Sn$_{2}$SiGeO$_{8}$ (Cmmm) by RPBE (remark: doubtful: it includes the strain energy of another functional's geometry) -> energy of mixing from SnGeO4 and SnSiO4 in the Cmmm structure 0.529 meV/atom